First-principles data

C<sub>11</sub>H<sub>21</sub>NO<sub>4</sub> [P2<sub>1</sub>] / r²SCAN+rVV10 / bulk modulus K 13 GPa
Ca<sub>2</sub>Ni<sub>4</sub>SiP<sub>3</sub> [P4mm] / DFT-r2SCAN / bulk modulus K 122 GPa
lanthanum hafnium arsenide La<sub>3</sub>HfAs<sub>4</sub> [Cmmm] / r²SCAN+rVV10 / bulk modulus K 85 GPa
BiNiB<sub>3</sub>O<sub>7</sub> [Aem2] / r²SCAN+U / bulk modulus K 161 GPa
manganese thorium selenide MnThSe<sub>3</sub> [Cmcm] / DFT-r2SCAN / bulk modulus K 71 GPa
Sc3Pd2In4 [P-6] / DFT-r2SCAN / bulk modulus K 92 GPa
WTeCl<sub>9</sub> [P-1] / r²SCAN+U+rVV10 / bulk modulus K 14 GPa
wurtzite-stannite Li<sub>2</sub>CdGeS<sub>4</sub> / DFT-r2SCAN / bulk modulus K 42 GPa
copper manganese sulfide Cu<sub>4</sub>MnS<sub>4</sub> [I-42m] / DFT-r2SCAN / bulk modulus K 82 GPa
La<sub>3</sub>NiIn<sub>5</sub> intermetallic [P-62m] / DFT-r2SCAN / bulk modulus K 60 GPa
Sr<sub>2</sub>YPd<sub>4</sub>Sn<sub>3</sub> intermetallic [P-4m2] / DFT-r2SCAN / bulk modulus K 77 GPa
silver indium gallium selenide Ag<sub>3</sub>InGa<sub>2</sub>Se<sub>6</sub> [I-4] / r²SCAN+rVV10 / bulk modulus K 57 GPa